Calculated properties

Sr3Y4O9 (R3) by SevenNet-0 (machine-learned potential) => K_0 106 GPa
TaFeNiAl (F-43m), on the lattice of TaFeIrAl by r2SCAN meta-GGA => lowest zone-centre optic mode frequency (negative when imaginary) 169.1 cm-1
orthorhombic HfLiNO (Pmmn, orthorhombic) by RPA@r2SCAN (remark: doubtful: it includes the strain energy of another functional's geometry) => formation energy per atom -2.3 eV/atom
monoclinic HgK2SiS3Se (Cm, monoclinic) by MACE-MPA-0 (machine-learned potential) => formation energy per atom -0.8 eV/atom